Computed values

NpNiSn (Pnma) | r2SCAN | states at the Fermi level: 0.68 per eV per atom
AuZn12Ga6 (R-3) | r2SCAN | states at the Fermi level: 0.29 per eV per atom
CrNb4C2S4 (P2/m) | r2SCAN | states at the Fermi level: 0.37 per eV per atom
Y3CoSi3 (C2/m) | r2SCAN | states at the Fermi level: 0.51 per eV per atom